Cu2CdO4 (I41/a) by r2SCAN with independent particles and HSE06's gap, where absorption reaches 1 per μm (remark: 0.31 eV above the gap) => photon energy at which the absorption coefficient reaches 1 μm⁻¹ 2.06 eV